SiP (space group R3m), uniaxially strained by +1% along [1-100] by rev-vdW-DF2 → mean transverse strain ε_trans -0.191 %
ZnRu3V2 (space group P4/mmm), uniaxially strained by -2.4% along [001] by r2SCAN → mean transverse strain ε_trans 0.708 %
ordered Mg0.5Zn0.5O (space group I41/amd), uniaxially strained by -0.8% along [001] by r2SCAN → mean transverse strain ε_trans 0.261 %
SnTiGe2Te2 (space group P4mm), +1.2% uniaxial strain along [001] by PBEsol → mean transverse strain ε_trans -0.362 %